Calculated properties

| formula | symmetry | case | theory | remark | result |
|---|---|---|---|---|---|
| conversion of adsorbed CH₃CH(CH₃)OH to adsorbed CH₃CH(CH₃)O plus adsorbed hydrogen on Ru(0001) covered beforehand by 1.3 COD per nm² | - | 1.59 nm² cell, cod: 1,5-cyclooctadiene | harmonic transition-state theory on optB88-vdW//rev-vdW-DF2 | the same calculation in rev-vdW-DF2 missed its lab check on clean surfaces' barriers; may be too fast, as any rise to the separated fragments isn't counted | log10 of the forward rate constant in s⁻¹ at 200 °C 8.9; log10 of the forward rate constant in s⁻¹ at 300 °C 9.6; log10 of the forward rate constant in s⁻¹ at 400 °C 10.1 |
| V_O–N complex near the a-Al₂O₃/1L-MoS₂ interface | - | z = 1.5 Å into amorphous Al₂O₃, with z = 0 at interface 1 | r2SCAN+rVV10 | one site in one model; the glass itself may hold the carrier; includes a wider rearrangement of the stack; its depth differs with its charge; the same calculation in HSE06 missed its lab check | ε(+1/0) − E_VBM (monolayer MoS₂) 0.80 eV |
| amorphous In₂O₃ (a-In₂O₃) | - | O atom (bonded to 4 In; 3.11 Å from the defect) at an O vacancy with one H 2.1 Å away (charge -1; as H on metal; the missing O was bonded to 3 In; the metals nearest to the vacant site are In at 1.6 Å, In at 1.8 Å, In at 2.1 Å, In at 3.6 Å and In at 3.8 Å) | HSE06 on r2SCAN geometries | such values missed their lab check; a learned potential made the glass; it may ionize in a larger cell; metals trap two of the electrons, and in HSE06 such forms are almost never as stable as charge +1 | C_Q(¹⁷O) 2.48 MHz |
| N on O's site with added F near the interface of amorphous HfO2 on amorphous In2O3 | - | 2.3 Å into the amorphous In2O3 from interface 1 | DFT (r2SCAN) | one site in one model; one charge is only metastable; the glass itself may hold the carrier; includes a wider rearrangement of the stack; its depth differs with its charge; the same calculation in HSE06 missed its lab check | trap energy ET − EV for the +5/+4 transition, with respect to the a-In₂O₃ valence band -0.30 eV |
| t-ZrO₂:La (P42/nmc) with 6.25% La on the cation sublattice and 1.56% charge-compensating V_O on the O sublattice | - | in-plane cell vectors of the polar phase's (111) plane scaled by +2% biaxial strain, own orientation of lowest energy, one special quasi-random Zr₃₀La₂O₆₃ cell | HSE06 on r2SCAN+rVV10 geometries | not checked against measurements; the tetragonal cell is distorted, and is tetragonal only on average | offset of the highest occupied level from that of the polar Pca2_1 film, aligned at the anions -0.01 eV; CBM relative to the polar Pca21 film's CBM, anion-aligned 0.53 eV |
| OH-terminated β-Ga₂O₃(010) with 5.8 terminal and 5.8 bridging hydroxyls per nm² | - | C atom (in C9H17N2Zr; bonded to H, 2 C and Zr; one of 5 alike) of the adsorbed product of the step O-H* + ZrCp(NMe2)3 → O-Zr(C5H5)(NMe2)2* + HNMe2, adsorption density 0.73 nm⁻² | r2SCAN ΔSCF on r2SCAN+rVV10 geometries | its lab check passed, but had no case like this; the product may have lower forms | C 1s BE (vs. E_vac of the adsorbate-free surface, one-point calibration to experiment) 289.56 eV |
| Si-O bond hydrolysis of SiH₃-OH with H₃PO₄ assistance in aqueous medium | - | 3 additional explicit water molecules, 1 M etchant, associative mechanism | ωB97M-V/C-PCM//B3LYP-D4 | this method missed its lab check; the change with temperature is unreliable | log10 of the reaction rate per bond in 1/s from the Eyring equation at 80 °C with 1 M etchant 2.8; log10 of the reaction rate per bond in 1/s from the Eyring equation at 160 °C with 1 M etchant 3.2 |
| zinc-blende GaAs | F-43m | vacancy of As next to interstitial H, net spin 0 μB at charge +2 and 1 μB at charge +1, in a metastable form at charge +1 | hybrid DFT (HSE06) | one charge is never the lowest (negative U) | (+2/+1) charge transition level above the VBM 0.80 eV; (+2/+1) charge transition level below the CBM 0.55 eV |
| amorphous Ga-Zn-O with Ga:Zn = 1:1 | - | O atom (bonded to 2 Ga and 2 Zn; 3.44 Å from the defect) at an O vacancy (charge +2; the missing O was bonded to 1 Ga and 3 Zn; nearest metals Ga at 2.1 Å, Zn at 2.7 Å, Zn at 2.8 Å, Zn at 2.9 Å and Ga at 3.2 Å) | DFT (r2SCAN) | not checked against measurements; a learned potential made the glass; includes a lasting rearrangement of the glass; without the cell's charged background, about 0.2 eV higher per unit of positive charge; with the core hole its sign may differ | O 1s binding energy shift in the initial-state approximation, relative to the O mean in the pristine film 0.59 eV; initial-state ΔBE(O 1s) vs. the same atom without the defect 0.13 eV |
| bilayer of boron phosphide on MoSSe (Se-Mo-S from the bottom) sliding from AbA Bc to AbA Ca stacking | - | stacking sequence read from the bottom up, capital letters denote anions, lattice-matched by strain | optB86b-vdW | not checked against measurements; sensitive to the choice of valence shells | interlayer binding energy (in AbA Bc stacking) 25.22 meV/Å² |
| a single Sn adatom at a B step (with a triangular microfacet) of Cu(111) | - | - | RPBE | the same calculation in r2SCAN+rVV10 missed its lab check on barriers | terrace migration energy for hopping, upper terrace 0.037 eV; activation energy for adatom hopping along the foot of the step 0.250 eV; E_hop for descent over the step (from the upper edge) 0.492 eV; Ehrlich–Schwoebel barrier for hopping (step-descent saddle energy minus terrace saddle energy) 0.439 eV; interlayer diffusion barrier by the exchange (push-out) mechanism, from the upper step edge 0.077 eV; Ehrlich–Schwoebel barrier for exchange (step-descent saddle energy minus terrace saddle energy) 0.024 eV |
| (111) face of bare nickel | - | ordered monolayer of the carboxylic acid C13H23F3O2 (R-COOH → RCOO* + ½ H2, R = 12,12,12-trifluorododecyl), coverage 3.85 molecules nm⁻², 1 per surface cell | optB88-vdW on rev-vdW-DF2 geometries | not checked against measurements; noisy by about 0.05 eV | WF of the uncoated surface 5.39 eV |